DFT (r2SCAN) run on low-density non-crystalline InGaZnO4 (mass density 4.75 g/cm³), Zn atom (with a share of the trapped electrons; neighbours O at 1.96 and 1.97 Å; nearest metal Ga at 2.40 Å; 4.02 Å from the defect) at an O vacancy holding one H (charge -1; as H on metal; the missing O was bonded to 1 Ga and 3 Zn; nearest metals Ga at 1.7 Å, Zn at 1.8 Å, Zn at 2.1 Å, Ga at 3.7 Å and In at 3.7 Å) (remark: a learned potential made the glass; it may ionize in a larger cell; metals trap two of the electrons, and in HSE06 such forms are almost never as stable as charge +1) finished: additional s electron count in the atom's sphere compared with its defect-free value = 0.07